r²SCAN predicts that Zn2PtSc in Pmmn, No. 59 has a R(450 nm) of 52 %, a R(550 nm) of 54 %, a R(633 nm) of 56 % and a R(650 nm) of 56 %.
r²SCAN gives AlCuMg2 in P4mm, No. 99 a R(450 nm) of 81 %, a R(550 nm) of 80 %, a R(633 nm) of 81 % and a R(650 nm) of 81 %.
r²SCAN predicts that MgNiAl in Imma has a R(450 nm) of 52 %, a R(550 nm) of 54 %, a R(633 nm) of 59 % and a R(650 nm) of 60 %.
r²SCAN predicts that Sr2Cu4ZnGe3 in P-4m2 has a R(450 nm) of 47 %, a R(550 nm) of 57 %, a R(633 nm) of 63 % and a R(650 nm) of 63 %.
r²SCAN gives Al3Cu7Ca2 in P2/m, No. 10 a R(450 nm) of 43 %, a R(550 nm) of 65 %, a R(633 nm) of 75 % and a R(650 nm) of 77 %.
r²SCAN predicts that Co2Fe5 in I4/mmm, No. 139 has a R(450 nm) of 51 %, a R(550 nm) of 52 %, a R(633 nm) of 55 % and a R(650 nm) of 55 %.
r2SCAN+rVV10 gives HgIBr3 in C2/m, No. 12 a R(450 nm) of 15 %, a R(550 nm) of 13 %, a R(633 nm) of 14 % and a R(650 nm) of 13 %.
r²SCAN predicts that MnNi2Zn2 in C2/m has a R(450 nm) of 53 %, a R(550 nm) of 53 %, a R(633 nm) of 55 % and a R(650 nm) of 55 %.